Formula  Space group  Case  Theory  Remark  Work function φ [eV]
Ca$_{2}$W$_{2}$N$_{5}$  C2/m, #12  (001) face, 17.1-Å-thick slab  HSE06  -  2.68
TaO$_{2}$ (tantalum dioxide)  I4$_{1}$/a, #88  (110) face, 10.2-Å-thick slab  r2SCAN  -  3.50
Mg$_{2}$Cr$_{2}$O$_{7}$  C2/m, #12  (110) face, 4.9-Å-thick slab  PBEsol  -  4.88
FeCo5Ni12  Cmmm  (010) surface, 10.5 Å film  HSE12  -  4.10
La$_{3}$In$_{2}$Ga$_{2}$  C2/m, #12  (010) face, 4.1-Å-thick slab  PBEsol  -  2.72
Ba$_{2}$TaAs$_{3}$  Cmcm, #63  (100) face, 12.8-Å-thick slab  HSE06  -  2.02
ZrMnRh$_{2}$  Fm$\bar{3}$m, #225  (110) face, 4.4-Å-thick slab  r2SCAN  -  4.02
La3RhNi2Sn3  -  (10-10) film, about 13 Å thick (on the ordered crystal's own axes), with Pr for the outermost La  PBEsol  -  2.89
HfCoGe  Pnma  (001) surface, 10.7 Å film  LDA  -  4.00
YPdGe$_{2}$  Cmcm, #63  (001) face, 6.4-Å-thick slab  mBEEF  -  4.13
NaPoSe$_{2}$  I4$_{1}$/amd, #141  (001) face, 11.9-Å-thick slab  AM05  doubtful  4.18
K4ZnSb2  R-3m  (10-10) surface, 6.9 Å film  HISS+SOC  -  2.81
Zn2InAl2  I4/mmm  (100) surface, 5.9 Å film  BEEF-vdW  -  4.43
Ta$_{4}$AlSi  I422, #97  (100) face, 6.2-Å-thick slab  SOGGA  -  3.92
PdTe (palladium monotelluride)  R3m, #160  (11$\bar{2}$0) face, 22.1-Å-thick slab  vdW-DF-cx  -  4.76
Sc$_{5}$Ag$_{4}$Al  P4/mmm, #123  (110) face, 9.6-Å-thick slab  HSE06  -  3.71
LaYBi  P4/nmm  (100) surface, 6.9 Å film  HSE06  -  3.10
TaWS$_{2}$Se$_{2}$  -  freestanding sheet  r²SCAN+SOC  doubtful  5.87
NbMo$_{2}$Se$_{4}$Te$_{2}$  -  tungsten on the molybdenum site (WMo) (next to 6 Se) in a sheet, substitution level 1/6  AM05  doubtful: the cells may differ in a second way, such as a distortion that only some of them made, so their differences needn't come from the stated change  5.21
Ta$_{3}$Te$_{4}$  P6$_{3}$/m, #176  (0001) face, 7.1-Å-thick slab  PBEsol  -  4.53
Ti$_{3}$CrN$_{4}$  R$\bar{3}$m, #166  (11$\bar{2}$0) face, 5.9-Å-thick slab  PBEsol  doubtful  3.64
TiRh$_{2}$  -  slab cut parallel to the (010) plane, slab thickness of about 12 Å  r2SCAN  -  4.91
Ba$_{6}$Sr$_{2}$Pd  Fm$\bar{3}$m, #225  (111) face, 14.4-Å-thick slab  optB88-vdW  -  2.46
BaPtAuBi$_{2}$  P2$_{1}$/m, #11  (100) face, 10.0-Å-thick slab  PBEsol  -  3.66